DFT results

Task: estimate the r2SCAN result for a neutral vacant Ni site (next to 4 Cu and 8 Ni) in CuNi<sub>3</sub> (#44) (supercell size: 36 atoms).
Answer: DOS within ~0.4 eV of E<sub>F</sub> 1.082 states/eV per atom, spin polarization near E<sub>F</sub> -69.11 %, total spin magnetic moment of the cell 16.13 Bohr magnetons and maximum local spin moment 0.698 Bohr magnetons

Task: estimate the HSE06 result for Ni<sub>7</sub>CaSr<sub>2</sub>B<sub>2</sub> (#12).
Answer: DOS within ~0.4 eV of E<sub>F</sub> 0.233 states/eV per atom

Task: estimate the BEEF-vdW result for Pb incorporated on the Ge sublattice (site 1 of 3) in RhGe<sub>4</sub> (#152) (1/24 substitution).
Answer: DOS within ~0.4 eV of E<sub>F</sub> 0.289 states/eV per atom

Task: estimate the r2SCAN result for Os<sub>2</sub>TaMg (#123).
Answer: DOS within ~0.4 eV of E<sub>F</sub> 0.614 states/eV per atom, Voigt–Reuss–Hill shear modulus 105.3 GPa, VRH Young's modulus 270.8 GPa, second-order elastic constant C<sub>11</sub> 380.8 GPa, second-order elastic constant C<sub>12</sub> 166.3 GPa and second-order elastic constant C<sub>13</sub> 137.9 GPa

Task: estimate the vdW-DF3-opt1 result for a neutral vacant Cu site in Cu<sub>2</sub>Ti<sub>3</sub>O (#213) (supercell size: 24 atoms).
Answer: DOS within ~0.4 eV of E<sub>F</sub> 0.975 states/eV per atom

Task: estimate the HSE03+SOC result for Au incorporated on the Pt sublattice (site 3 of 5) in Pd<sub>3</sub>Pt<sub>12</sub>V (#123) (8.33% Au substitution).
Answer: DOS within ~0.4 eV of E<sub>F</sub> 0.979 states/eV per atom

Q: What does PBEsol give for Ga substituting for Si in NbCoSi (P4/nmm) (1 in 8)?
A: The DOS within ~0.4 eV of E<sub>F</sub> is 0.511 states/eV per atom.

Q: What does r2SCAN give for Ga<sub>3</sub>InAl<sub>2</sub>As<sub>2</sub>Sb<sub>4</sub> (#5)?
A: The DOS within ~0.4 eV of E<sub>F</sub> is 0.354 states/eV per atom.

Task: estimate the PBEsol result for Cr incorporated on the Fe sublattice in FeNaH<sub>3</sub> (#194) (1/6 substitution).
Answer: DOS within ~0.4 eV of E<sub>F</sub> 0.326 states/eV per atom, spin polarization near E<sub>F</sub> -54.27 %, total spin magnetic moment of the cell 10.06 Bohr magnetons and maximum local spin moment 2.216 Bohr magnetons

Q: What does HSE06 give for Mg6YAg4 (P-6m2)?
A: The DOS within ~0.4 eV of E<sub>F</sub> is 0.368 states/eV per atom.

Q: What does MS2 give for Ti<sub>2</sub>ZrN<sub>3</sub> (#12)?
A: The DOS within ~0.4 eV of E<sub>F</sub> is 0.400 states/eV per atom.

Q: What does LDA give for Ge substituting for Ga in Y2Cu4GaAl3 (P-4m2) (1 in 4)?
A: The DOS within ~0.4 eV of E<sub>F</sub> is 0.476 states/eV per atom.

Task: estimate the r2SCAN+SOC result for a neutral vacant Ge site in Al<sub>5</sub>Ge (#65) (supercell size: 36 atoms).
Answer: DOS within ~0.4 eV of E<sub>F</sub> 0.393 states/eV per atom

Task: estimate the r2SCAN result for F substituting for N (next to 4 Hf and 2 Zr) in HfZr3TiN5 (I4mm) (1 in 25).
Answer: DOS within ~0.4 eV of E<sub>F</sub> 0.369 states/eV per atom

Q: What does HSE03 give for Zn<sub>3</sub>NbZr<sub>4</sub> (#123)?
A: The DOS within ~0.4 eV of E<sub>F</sub> is 0.738 states/eV per atom.

Task: estimate the r2SCAN result for Nb incorporated on the Sc sublattice (next to 2 Hf, 9 Sc and 1 Zr) in ZrHf<sub>2</sub>Sc<sub>8</sub> (#2) (1/24 substitution).
Answer: DOS within ~0.4 eV of E<sub>F</sub> 1.428 states/eV per atom

Task: estimate the rVV10 result for Sn<sub>3</sub>Rh<sub>2</sub>RuMg<sub>3</sub> (#189).
Answer: DOS within ~0.4 eV of E<sub>F</sub> 0.492 states/eV per atom

Q: What does HISS give for O incorporated on the C sublattice in beta-Mn-type Al<sub>2</sub>Mo<sub>3</sub>C (1/4 substitution)?
A: The DOS within ~0.4 eV of E<sub>F</sub> is 0.482 states/eV per atom.

Q: What does r2SCAN give for a neutral Se-on-Ge antisite in Y<sub>6</sub>Ge<sub>2</sub>As<sub>3</sub>Se (#2) (supercell size: 36 atoms)?
A: The DOS within ~0.4 eV of E<sub>F</sub> is 0.239 states/eV per atom.

Task: estimate the HSE06 result for Ti incorporated on the Y sublattice in Ga<sub>4</sub>PdRh<sub>3</sub>Y<sub>2</sub> (#21) (1/6 substitution).
Answer: DOS within ~0.4 eV of E<sub>F</sub> 0.420 states/eV per atom

Task: estimate the PBEsol result for a neutral Pd vacancy (4-fold site) in SrPd2GaSi (P4/nmm) (40-atom cell).
Answer: DOS within ~0.4 eV of E<sub>F</sub> 0.549 states/eV per atom

Task: estimate the SOGGA result for GaIr<sub>2</sub>Ca<sub>2</sub>Si (#99).
Answer: DOS within ~0.4 eV of E<sub>F</sub> 0.416 states/eV per atom

Q: What does r2SCAN give for S incorporated on the Cl sublattice in Bi<sub>4</sub>BaO<sub>6</sub>Cl<sub>2</sub> (#139) (1/4 substitution)?
A: The DOS within ~0.4 eV of E<sub>F</sub> is 0.333 states/eV per atom.

Q: What does OFR2 give for Y<sub>5</sub>Te (#123)?
A: The DOS within ~0.4 eV of E<sub>F</sub> is 1.335 states/eV per atom.

Task: estimate the PBEsol result for Al substituting for Ga (site 1 of 3) in Ca2IrPd3Ga4 (C222) (1 in 12).
Answer: DOS within ~0.4 eV of E<sub>F</sub> 0.434 states/eV per atom

Q: What does LDA give for Y<sub>3</sub>MgC (#221)?
A: The DOS within ~0.4 eV of E<sub>F</sub> is 1.018 states/eV per atom.

Q: What does WC give for RuPt12Pd3 (P4/mmm)?
A: The DOS within ~0.4 eV of E<sub>F</sub> is 1.516 states/eV per atom.

Task: estimate the rev-vdW-DF2 result for a neutral Se-on-S antisite (site 2 of 5) in W<sub>3</sub>TaS<sub>5</sub>Se<sub>3</sub> (#1) (supercell size: 24 atoms).
Answer: DOS within ~0.4 eV of E<sub>F</sub> 0.235 states/eV per atom

Task: estimate the HSE12 result for Al incorporated on the Sn sublattice in Sn<sub>2</sub>Ta (#140) (1/16 substitution).
Answer: DOS within ~0.4 eV of E<sub>F</sub> 0.356 states/eV per atom

Task: estimate the r2SCAN result for NbTa<sub>3</sub>C<sub>4</sub> (#166).
Answer: DOS within ~0.4 eV of E<sub>F</sub> 0.313 states/eV per atom

Task: estimate the r2SCAN+SOC result for a neutral C-on-Mo antisite (site 1 of 2) in TiMoSiC3 (P3m1) (48-atom cell).
Answer: DOS within ~0.4 eV of E<sub>F</sub> 0.209 states/eV per atom

Q: What does r2SCAN+SOC give for Pb incorporated on the Ag sublattice (next to 8 Ag, 2 Al and 2 In) in AlInAg<sub>6</sub> (#123) (1/24 substitution)?
A: The DOS within ~0.4 eV of E<sub>F</sub> is 0.277 states/eV per atom.